{"formula": "hexagonal La2O3", "sg": "P-3m1", "case": "O self-interstitial paired with Hf at the La position, charge 0, spin 1/2, about Cs symmetry, nucleus: La with 7 O at 2.33 to 2.92 Å, 5.27 Å from the atom with the most spin", "xc": "r2SCAN on HSE06 geometries", "remark": "this charge is never the stable one", "Voronoi spin population of the atom [electrons]": 0.000}
{"formula": "wurtzite-type GaN with beryllium substituted on 12.5% and tin on 12.5% of the cation sites", "case": "stress-free, one quasi-random Ga36Be6Sn6N48 cell, lowest unconstrained path found for polarization reversal in 48 formula units", "xc": "HSE06 on r2SCAN+rVV10 geometries", "remark": "not checked against measurements", "ferroelectric switching barrier [meV per formula unit]": 100.6}
{"formula": "(111) face of bare aluminum", "case": "ordered monolayer of the phosphonic acid C11H25O3P (R-PO(OH)2 → RPO3H* + ½ H2, R = undecyl), 4.15 molecules per nm², 2 per cell", "xc": "r2SCAN+rVV10 on rev-vdW-DF2 geometries", "remark": "not checked against measurements; a thicker slab binds a little more weakly", "average reaction energy per adsorbate (uncoated surface and gas as reference, negative = favourable) [eV]": -3.33}
{"formula": "Sb2Te3", "case": "Te PKA, tetradymite structure, bonded to 3 Sb, 140-atom cell at 0 K, at r2SCAN+rVV10's lattice, kicked along [0.68 -1 0.32 0.05], 28° from pointing at a bonded neighbour, on a line that passes 1.2 Å from the Te atom 4.1 Å ahead", "xc": "r2SCAN molecular dynamics", "maximum PKA displacement at a recoil energy of 20.6 eV [Å]": 4.96}
{"formula": "wurtzite AlN", "sg": "P63mc", "case": "Zr at the Al position paired with O at the N position, charge 0, spin 1, about Cs symmetry, nucleus: O with 3 Al at 1.82 to 1.97 Å and 1 Zr at 2.21 Å, part of the defect, 2.21 Å from the atom with the most spin", "xc": "r2SCAN on HSE06 geometries", "remark": "the ground state is unsure; in a test radical the isotropic part was over 25% off the all-electron value", "¹⁷O A_iso [MHz]": -24.6, "¹⁷O dipolar hyperfine coupling T (A∥ = a_iso + 2T) [MHz]": -3.79}
{"formula": "bixbyite In2O3", "sg": "Ia-3", "case": "Ir at the In position, charge +2, spin 1, on the In site with 6 O at a mean 2.18 Å, about Ci symmetry, nucleus: O with 1 Ir at 1.91 Å and 3 In at 2.27 to 2.40 Å, 1.91 Å from the atom with the most spin, mean of 2 alike", "xc": "HSE06", "oxygen-17 hyperfine interaction tensor eigenvalue closest to zero [MHz]": 10.4, "¹⁷O HFC principal value A_ii (second largest in magnitude) [MHz]": -15.3, "¹⁷O A-tensor eigenvalue of largest magnitude [MHz]": -22.4, "core correction A_1c to the ¹⁷O Fermi-contact hyperfine coupling [MHz]": 15.0}
{"formula": "MoP", "sg": "P-6m2", "case": "dissolved V, rich limits set by the pure elements or spontaneous vacancies, ignoring other compounds", "xc": "PBEsol on r2SCAN geometries", "remark": "the same calculation in r2SCAN missed its lab check", "equilibrium activation energy for diffusion by the Mo vacancy mechanism, relative to its most stable site (Mo-rich limit) [eV]": 6.53, "P-rich equilibrium activation enthalpy of diffusion via V_Mo, with its most stable site as the zero of energy [eV]": 5.00}
{"formula": "vacuum-separated ZrO2 (001) slab containing 6 cation planes and constructed from the antipolar orthorhombic structure (space group Pbca)", "case": "indexed on a 10.1 × 5.3 × 5.1 Å cell, bare, doped with 1 Ge for Zr per 53 Å² cell, dopants in the second cation layer", "xc": "r2SCAN+rVV10", "remark": "not checked against measurements", "solution energy (rutile GeO2 consumed, monoclinic ZrO2 formed) [eV per Ge]": 0.450, "change in vacuum-level discontinuity on dopant incorporation (surface near the dopants minus remote surface) [eV]": 0.96}
{"formula": "amorphous Ga-Zn oxide (Ga:Zn = 2:1)", "case": "O atom (bonded to 1 Ga and 2 Zn; to 1 Ga and 3 Zn without the defect; 2.95 Å from the defect) at an O vacancy (charge +2; the missing O was bonded to 2 Ga and 1 Zn; nearest metals Zn at 2.4 Å, Ga at 2.5 Å, Ga at 2.8 Å, Ga at 2.9 Å and Zn at 3.3 Å)", "xc": "r²SCAN", "remark": "such values missed their lab check; a learned potential made the glass", "¹⁷O C_Q [MHz]": 4.81, "asymmetry parameter η of the electric field gradient tensor": 0.48}
{"formula": "amorphous In-Ga oxide (In:Ga = 1:2)", "case": "Ga atom (bonded to 4 O at 1.80 to 1.91 Å) (the highest in coupling of 3 such), defect-free, quenched sample 7", "xc": "r²SCAN", "remark": "such values missed their lab check; a learned potential made the glass", "quadrupole interaction constant C_Q of the ⁷¹Ga nucleus [MHz]": 16.3, "asymmetry parameter η of the electric field gradient tensor": 0.44}
{"formula": "sapphire (Al2O3)", "case": "Co interstitial, charge +1, 2 unpaired electrons, no free-carrier scattering, 1e20 defects/cm³, averaged over directions", "xc": "PBEsol (partly with r2SCAN force constants) + T-matrix and Boltzmann transport", "remark": "the same calculation in r2SCAN missed its lab check on dopants that give free carriers; the defect's scattering is probably a little low; leaves out scattering by the defect's spin or reorientation", "κ_ph at T = 200 K [W/(m·K)]": 46.4, "κ_ph at T = 400 K [W/(m·K)]": 20.7, "κ_ph at T = 600 K [W/(m·K)]": 14.0}
{"formula": "bare (10-10) surface of GaN", "case": "ordered monolayer of the sulfonic acid C12H26O3S (R-SO3H → RSO3* + H*, R = dodecyl, H* on a surface anion), 3.04 molecules per nm², 1 per cell", "xc": "rev-vdW-DF2", "remark": "this kind of calculation missed its lab check; such tilts were far too large", "tilt angle of the tails relative to the surface normal [degrees]": 54}
{"formula": "amorphous InGaZnO4 (cooled at 3 K/ps)", "case": "Ga atom (bonded to 4 O; 2.73 Å from the defect) at an O vacancy holding one H (charge -1; as H on metal; the missing O was bonded to 3 Ga; nearest metals Ga at 1.7 Å, Ga at 2.0 Å, Ga at 2.2 Å, Ga at 3.0 Å and Zn at 3.3 Å)", "xc": "HSE06 on r2SCAN geometries", "remark": "such values missed their lab check; a learned potential made the glass; metals trap two of the electrons, and in HSE06 such forms are almost never as stable as charge +1", "quadrupole interaction constant C_Q of the ⁷¹Ga nucleus [MHz]": 24.8}
{"formula": "clean anatase TiO2(101) surface", "case": "C atom (bonded to H, C and S; one of 2 alike) of intact adsorbed thiophene, coverage 0.86 per nm²", "xc": "PBEsol ΔSCF on r2SCAN+rVV10 geometries", "remark": "its lab check passed, but had no case like this", "C 1s binding energy (referenced to the vacuum level of the adsorbate-free surface, calibrated to one measured line) [eV]": 290.26}
{"formula": "TiCpCl3 adsorbed on Si-terminated C54-TiSi2(111) precovered with 8.8 Si per nm²", "case": "1.36 nm² cell", "xc": "RPBE//rev-vdW-DF2", "remark": "the same calculation in rev-vdW-DF2 missed its lab check on clean surfaces", "ΔE_ads (negative for stable adsorption) [eV]": 0.28, "shift in adsorption energy vs. the clean surface (positive if weaker) [eV]": -0.08}
{"formula": "hydroxylated monoclinic HfO2 (-111) facet with 2.3 terminal OH and 2.3 μ-OH groups per nm²", "case": "C atom (bonded to O and Co; C-O 1.14 Å, C-Co 1.78 Å) of intact adsorbed Co(CO)3(NO), coverage 0.76 per nm²", "xc": "HSE06 ΔSCF on r2SCAN+rVV10 geometries", "remark": "its lab check passed, but had no case like this; a bond of the surface opens; less sure, as electrons probably drifted into a level that the hole pulls down", "C 1s binding energy (referenced to the vacuum level of the adsorbate-free surface, calibrated to one measured line) [eV]": 292.54}
{"formula": "a free-standing (100) film of 6 cation layers cut from antipolar orthorhombic (Pbca) ZrO2", "case": "indexed on a 10.1 × 5.3 × 5.1 Å cell, with 1 H2O taken up on each face per 27 Å² cell", "xc": "r2SCAN on r2SCAN+rVV10 geometries", "remark": "the same calculation in r2SCAN+rVV10 missed its lab check; the bare film is only metastable", "total-energy change on adsorption per H2O added to the pristine slab (negative if stabilizing) [eV]": -1.789}
{"formula": "amorphous oxide of In and Zn in the atomic ratio 2:1", "case": "O atom (neighbours Zn at 1.99 Å (which has 4 O), In at 2.09 Å (4 O), In at 2.18 Å (5 O), In at 2.30 Å (5 O); 2.65 Å from the defect) at an O vacancy holding one H (charge +1; as H on metal; the missing O was bonded to 4 In; nearest metals In at 1.9 Å, In at 2.4 Å, In at 2.4 Å, In at 2.8 Å and Zn at 3.5 Å)", "xc": "HSE06 on r2SCAN geometries", "remark": "such values missed their lab check; a learned potential made the glass", "¹⁷O C_Q [MHz]": -2.22, "asymmetry parameter η of the electric field gradient tensor": 0.71}
{"formula": "Ag diffusion along the Σ = 5 symmetrical [001] tilt boundary on the (310) plane in body-centred cubic Mo", "xc": "RPBE", "remark": "the same calculation in r2SCAN missed its lab check", "activation enthalpy of diffusion in the [001] direction, including any defect formation enthalpy [eV]": 2.32, "activation enthalpy of diffusion in the [1-30] direction, including any defect formation enthalpy [eV]": 2.62, "activation energy in the easiest direction minus the bulk value [eV]": -1.21, "effective boundary activation energy with segregation, Q_gb + E_seg, minus the bulk activation energy (lowest-Q direction) [eV]": -1.90}
{"formula": "W(NH2)F5 + NH3 → W(NH2)2F4 + HF (gas-phase protonolysis)", "xc": "ωB97M-V//ωB97X-D3(BJ) (ωB97X-V for some structures)", "remark": "this method missed its lab check on activation energies", "activation enthalpy at 298 K relative to the separated reactants on the singlet surface [kJ mol⁻¹]": 60.1}
{"formula": "first intermediate in the aqueous cleavage of the Ge-N bond of GeF3-NHGe(OH)3 (a cluster model of the oxidised surface of a nitride of Ge) by OH⁻", "case": "3 further explicit waters, etchant at 1 mol/L, associative path; at this point: adduct", "xc": "B3LYP-D4/C-PCM", "Ge–N distance to the leaving group [Å]": 1.806, "Ge–O bond distance (new bond) [Å]": 1.956, "angle θ between the newly formed bond and the bond to the leaving group (LG) [degrees]": 97}
{"formula": "thermal Ir ALD on Ir(111) with [Ir(hfac)(CO)2] as precursor and O3 as co-reactant", "case": "doses: 10 Pa for 2 s then 100 Pa for 10 s, with 5 s purges, hfac: hexafluoroacetylacetonate", "xc": "a mean-field microkinetic model on optB88-vdW//rev-vdW-DF2 (worse than guessing on published processes)", "remark": "this model missed its lab check; the model has no sink for the precursor's carbon, so any that stays limits growth; saturation is unsure, as dense layers rebuild the surface; near this end, a gap in growth may be false, as a full layer can jam in the model", "onset temperature of the ALD window in a scan from 50 to 400 °C [°C]": 300}
{"formula": "Cu diffusion along the Σ7 (21-30)[0001] symmetric tilt grain boundary in hcp Ru", "xc": "RPBE", "remark": "the same calculation in r2SCAN missed its lab check; may depend on the cell's width", "migration energy of the Cu–vacancy pair on Ru sites along [0001] [eV]": 1.69, "migration energy of the Cu interstitial or interstitialcy along [4-510] [eV]": 3.26}
{"formula": "non-crystalline Nb2O5", "case": "reaction Nb-O + H2S → Nb-SH + H-O of one molecule with one Nb-O bond, at one 3.39 Å bond picked for a low transition state, with the attacked Nb bonded to 5 O, and the leaving O to 2 Nb at angles of 113° and 134° to the bond, before the molecule comes", "xc": "r2SCAN+rVV10", "remark": "a learned potential made the glass", "net atomic charge on the attacked Nb (Bader) [e]": 2.77, "Bader charge on the leaving O atom [e]": -1.08}